Simulation summary

| compound | space group | case | functional | square root of the one-axis MSD of potassium atoms at 298 K calculated with the r²SCAN functional [angstrom] |
|---|---|---|---|---|
| KAgS | P-6m2 | element: K | r2SCAN, harmonic | 0.142 |